HfTiP (P-62m), under uniaxial strain of -1% in the [11-20] direction by r²SCAN => N(E) within ~0.2 eV of EF 0.812 states/eV per atom, E(ε) − E(0) 1.208 meV/atom, uniaxial stress (+ tensile, − compressive) -2.473 GPa
Re3Ru (Imm2), -3.6% uniaxial strain along [001] by GGA-PBEsol => N(E) within ~0.2 eV of EF 0.748 states/eV per atom, avg. Fermi velocity vF 4.973 10⁵ m/s, E(ε) − E(0) 32.72 meV/atom, uniaxial stress (+ tensile, − compressive) -20.45 GPa
FeCo2Pt3 (Cm) by r²SCAN => N(E) within ~0.2 eV of EF 0.784 states/eV per atom, DOS spin polarization near EF -56.01 %, highest spin moment of any atom 3.068 Bohr magnetons
MoRh2Pt (Pmm2) by LDA => N(E) within ~0.2 eV of EF 1.016 states/eV per atom, avg. Fermi velocity vF 3.602 10⁵ m/s
IrCuAl2 (Cmme) by LDA => N(E) within ~0.2 eV of EF 0.084 states/eV per atom
TiZrSe2Te2 (C2/m) by optB88-vdW => N(E) within ~0.2 eV of EF 0.297 states/eV per atom
Ti4MoGeSi2 (Imm2), (001)-plane biaxial strain: -2.4% by OFR2 => N(E) within ~0.2 eV of EF 0.637 states/eV per atom
Cu3AlTe4 (I-42m), under uniaxial strain of +2% in the [001] direction by r²SCAN => N(E) within ~0.2 eV of EF 0.594 states/eV per atom
LaScPtFeZn4 (Amm2) by r2SCAN+rVV10 => N(E) within ~0.2 eV of EF 0.610 states/eV per atom, DOS spin polarization near EF -15.48 %, highest spin moment of any atom 2.692 Bohr magnetons
NiCuAl4 (P3m1), -3% biaxial strain in the (10-10) plane by r²SCAN => N(E) within ~0.2 eV of EF 0.309 states/eV per atom, avg. in-plane stress (+ = tension) -7.546 GPa
RhNi2Sn (P4/mmm) by LDA => N(E) within ~0.2 eV of EF 1.233 states/eV per atom, avg. Fermi velocity vF 1.995 10⁵ m/s
FeCoNi2B4 (Pm), +3% [100] uniaxial strain, lateral dimensions fixed by GGA-PBEsol => N(E) within ~0.2 eV of EF 0.463 states/eV per atom, E(ε) − E(0) 10.42 meV/atom, uniaxial stress (+ tensile, − compressive) 13.82 GPa
La2Ni2Au3 (C2/m) by vdW-DF2 => N(E) within ~0.2 eV of EF 0.509 states/eV per atom
Ti3Co7 (C2/m) by LDA => N(E) within ~0.2 eV of EF 1.151 states/eV per atom
Co5NiCu4 (P3m1) by optB88-vdW => N(E) within ~0.2 eV of EF 0.921 states/eV per atom, DOS spin polarization near EF -62.22 %, highest spin moment of any atom 1.571 Bohr magnetons
La2Cu2AlInGa4 (Pmm2), +1.5% biaxial strain in the (100) plane by WC+SOC => N(E) within ~0.2 eV of EF 0.295 states/eV per atom